DFT (PBEsol) gives cubic Ga4Sb3As (space group P-43m, No. 215) a vt (polycrystal) of 2.428 km s⁻¹ and a Debye temperature from elastic constants of 267.3 K. DFT (PBEsol) predicts that monoclinic CsRbTeSe4 (space group Cm, No. 8) has a vt (polycrystal) of 1.382 km s⁻¹ and a Debye temperature from elastic constants of 142.8 K. PET-OMat-S (machine-learned potential) gives orthorhombic In5P2As3 (space group Imm2, No. 44) a vt (polycrystal) of 2.369 km s⁻¹ and a Debye temperature from elastic constants of 257.5 K. MACE-MPA-0 (machine-learned potential) gives cubic BaSrZrRuO6 (space group F-43m, No. 216) a vt (polycrystal) of 3.534 km s⁻¹ and a Debye temperature from elastic constants of 487.9 K. PET-OMat-S (machine-learned potential) predicts that cubic K4BrCl3 (space group Im-3m, No. 229) has a vt (polycrystal) of 1.828 km s⁻¹ and a Debye temperature from elastic constants of 196.8 K. MACE-MPA-0 (machine-learned potential) predicts that cubic intermetallic Ag3Pd (space group Pm-3m, No. 221) has a vt (polycrystal) of 1.873 km s⁻¹ and a Debye temperature from elastic constants of 242.3 K. DFT (PBE) gives CuAu-ordered Ga2AsP a vt (polycrystal) of 3.156 km s⁻¹ and a Debye temperature from elastic constants of 370.0 K. GFN1-xTB (tight binding) predicts that triclinic Si5C7 (space group P1, No. 1) has a vt (polycrystal) of 6.129 km s⁻¹ and a Debye temperature from elastic constants of 943.0 K. DFT (r2SCAN) predicts that SnGe2Si5 (space group Amm2) has a vt (polycrystal) of 3.902 km s⁻¹ and a Debye temperature from elastic constants of 455.8 K. DFT (PBE) gives rhombohedral BaSr3Si8 (barium strontium silicide) (space group R32, No. 155) a vt (polycrystal) of 2.997 km s⁻¹ and a Debye temperature from elastic constants of 343.8 K. PET-MAD-S 1.6 (machine-learned potential) predicts that monoclinic ZnCd3Se2STe (space group Pm, No. 6) has a vt (polycrystal) of 1.830 km s⁻¹ and a Debye temperature from elastic constants of 202.1 K. DFT (PBEsol) predicts that monoclinic Ca6Ge2SO (space group C2/m, No. 12) has a vt (polycrystal) of 2.797 km s⁻¹ and a Debye temperature from elastic constants of 323.5 K.